## hydroxylated α-cristobalite SiO2(101) (single silanols, 4.9 OH/nm²), band of the O-H stretch of OH bonded to Hf (the higher in wavenumber of 2 such; one mode per cell) at the reacting site before the step O-HfCl(OH)2* + H2O → O-Hf(OH)3* + HCl (earlier: HfCl4 binds at O-H and loses Cl as HCl, then H2O replaces the grafted group's Cl with OH, releasing HCl (twice)), 1.6 nm² cell
rev-vdW-DF2 results
remark: such values missed their lab check in r2SCAN+rVV10
harmonic frequency: 3729 cm-1